Formula & Symmetry & Functional & Direct absorption onset at α = 1 μm⁻¹ [eV] & Computed absorption onset energy minus bandgap [eV] & Direct absorption onset at α = 10 μm⁻¹ [eV] & Absorption coefficient at 589 nm from direct transitions [per μm] & Maximum theoretical PV efficiency for a 0.5-micrometer-thick absorber (direct absorption only) [%] \\
\hline
NaGaSn2Br6 & R3 & r2SCAN+rVV10 shifted to the HSE06 gap & 3.08 & 0.04 & 3.46 & 0.00 & 3.6 \\
AgGaP$_2$S$_6$ & Pbca & r2SCAN+rVV10 shifted to the HSE06 gap & 3.60 & 0.27 & 3.91 & 0.00 & 0.9 \\
Br6 Cd1 Ce1 K1 & P-31c, no. 163 & r2SCAN+U shifted to the HSE06 gap & 5.64 & 1.39 & 6.37 & 0.00 & 0.0 \\
C$_6$H$_{13}$ClN$_2$ & Cmc2$_1$ & r2SCAN+rVV10 shifted to the HSE06 gap & 6.41 & 0.16 & 7.19 & 0.00 & 0.0 \\
Mg$_{14}$ZnFeO$_{16}$ & Pmmm & r2SCAN+U shifted to the HSE06 gap & 4.94 & 1.39 & 5.65 & 0.00 & 0.0 \\
SnTa$_2$O$_6$ & C2/m & r2SCAN shifted to the HSE06 gap & 3.77 & 0.52 & 3.86 & 0.00 & 0.3 \\
CuVF$_6$ & P-1 & r2SCAN shifted to the HSE06 gap & 3.41 & 0.00 & 3.52 & 0.00 & 1.6 \\
LiPoO$_2$Br & P2$_1$/m & r2SCAN shifted to the HSE06 gap & 4.38 & 0.14 & 4.51 & 0.00 & 0.0 \\
C11H9Cl2N3O5 & P-1 & r2SCAN+rVV10 shifted to the HSE06 gap & 3.57 & 0.02 & 4.08 & 0.00 & 0.7 \\
Ca$_5$Ta$_4$O$_{15}$ & P-3c1 & r2SCAN shifted to the HSE06 gap & 4.99 & 0.06 & 5.67 & 0.00 & 0.0 \\
C$_{30}$H$_{28}$N$_6$NiO$_4$S$_2$ & P-1 & r2SCAN+rVV10 shifted to the HSE06 gap & 2.98 & 0.12 & 3.15 & 0.00 & 4.8 \\
Ca$_2$AtBr$_3$ & R-3m & r2SCAN+rVV10 shifted to the HSE06 gap & 4.81 & 0.09 & 5.39 & 0.00 & 0.0 \\